First-principles data

* tetragonal EuFe2Si2 (space group I4/mmm): PET-OMat-S (machine-learned potential) volume 16 Å³/atom